First-principles data

half-Heusler lithium magnesium nitride by r2SCAN meta-GGA -> ΔHf -0.78 eV/atom
HgAg2GeSeTe3 [Cm] by DFT (PBEsol) -> ΔHf -0.08 eV/atom
W2Nb3TaHf2Si4 [Pm] by r2SCAN meta-GGA -> ΔHf -0.53 eV/atom
Mo4S6TeSe [P1] by DFT-LDA (remark: doubtful: it includes the strain energy of another functional's geometry) -> ΔHf -0.95 eV/atom
intermetallic V5CoPt4 [P4/mmm] by DFT (PBEsol) -> ΔHf -0.49 eV/atom
strontium titanium oxide Sr3Ti2O6 [I4/mmm] by TM (remark: doubtful: it includes the strain energy of another functional's geometry) -> ΔHf -3.01 eV/atom
intermetallic ZrAgAl [P-62m] by DFT (PBEsol) -> ΔHf -0.28 eV/atom
InB2P2As [P3m1] by DFT (PBEsol) -> ΔHf 0.11 eV/atom
In4Sn4BiSb3 [P3m1] by SOGGA11 (remark: doubtful: it includes the strain energy of another functional's geometry) -> ΔHf -0.10 eV/atom
intermetallic Sc3PdPt2Sn3 [P-62m] by TM (remark: doubtful: it includes the strain energy of another functional's geometry) -> ΔHf -1.00 eV/atom
yttrium rhodium arsenide YRh2As2 [P4/nmm] by HSE06 hybrid DFT (remark: doubtful: it includes the strain energy of another functional's geometry) -> ΔHf -1.11 eV/atom
Ti4Co3IrGe4 [Pm] by DFT (PBEsol) -> ΔHf -0.70 eV/atom